Calculated properties

hybrid DFT (HSE06) gives Li2CdSiTe2S2 in C2 a calculated band gap of 2.64 eV.